First-principles data

Zr₃Gd₄O₁₂ (space group P1) was studied in r2SCAN and HSE06, where its highest LO frequency of the IR-active modes equals 708 1/cm.

TlYSe2 (space group R-3m) was studied in r2SCAN and r2SCAN+rVV10, where its highest LO frequency of the IR-active modes equals 232 1/cm.

Within r²SCAN, BaSnGe3O9 (space group P-6c2) is found to have a highest LO frequency of the IR-active modes of 911 1/cm.

Au₂CaF₈ (space group P4/mcc) was studied in r²SCAN, where its highest LO frequency of the IR-active modes equals 642 1/cm.

MgSrTe₂ (space group R-3m) was studied in r2SCAN and r2SCAN+rVV10, where its highest LO frequency of the IR-active modes equals 244 1/cm.

Mn₂CaO₆ (space group C2/m) was studied in r2SCAN+U and HSE06, where its highest LO frequency of the IR-active modes equals 774 1/cm.

ScLiCs₂I₆ (space group P-3m1) was studied in r2SCAN and r2SCAN+rVV10, where its highest LO frequency of the IR-active modes equals 306 1/cm.

Within r²SCAN, zinc germanate (space group P4₁22) is found to have a highest LO frequency of the IR-active modes of 710 1/cm.

InGaAlSb3 (space group Imm2) was studied in r2SCAN and r2SCAN+rVV10, where its highest LO frequency of the IR-active modes equals 329 1/cm.

Within r²SCAN, Cu2InGaS4 (space group I-42m) is found to have a highest LO frequency of the IR-active modes of 364 1/cm.

Within r²SCAN, NaAs (space group P2₁2₁2₁) is found to have a highest LO frequency of the IR-active modes of 230 1/cm.

Within r2SCAN and r2SCAN+rVV10, BiAsSe₃ (space group R3m) is found to have a highest LO frequency of the IR-active modes of 221 1/cm.

Ca₃GeSi₂O₉ (space group P-1) was studied in r²SCAN, where its highest LO frequency of the IR-active modes equals 1073 1/cm.

Ba2Y(CO3)2F3 (space group Pbcn) was studied in r²SCAN, where its highest LO frequency of the IR-active modes equals 1588 1/cm.

LaBO3 (space group Pnma) was studied in r²SCAN, where its highest LO frequency of the IR-active modes equals 1389 1/cm.

Within r2SCAN and r2SCAN+rVV10, InSbTe3 (space group R3m) is found to have a highest LO frequency of the IR-active modes of 170 1/cm.

magnesium metavanadate (space group Amm2) was studied in r²SCAN, where its highest LO frequency of the IR-active modes equals 1106 1/cm.

cobalt(II) hexafluoroarsenate (space group P-1) was studied in r2SCAN+U+rVV10 and HSE06, where its highest LO frequency of the IR-active modes equals 791 1/cm.

Within r²SCAN, Sm₃Si₆N₁₁ (space group P4bm) is found to have a highest LO frequency of the IR-active modes of 1201 1/cm.

CaAl2Si2-type Mg₂BaAs₂ was studied in r2SCAN and r2SCAN+rVV10, where its highest LO frequency of the IR-active modes equals 305 1/cm.

Within r2SCAN and r2SCAN+rVV10, lithium aluminum telluride (space group I-42d) is found to have a highest LO frequency of the IR-active modes of 359 1/cm.

Al₂MgTeO₆ (space group C2/c) was studied in r²SCAN, where its highest LO frequency of the IR-active modes equals 964 1/cm.

MnLaSrSbO₆ (space group Pc) was studied in r2SCAN+U and HSE06, where its highest LO frequency of the IR-active modes equals 678 1/cm.

VNa₅O₅ (space group Pbcm) was studied in r²SCAN, where its highest LO frequency of the IR-active modes equals 898 1/cm.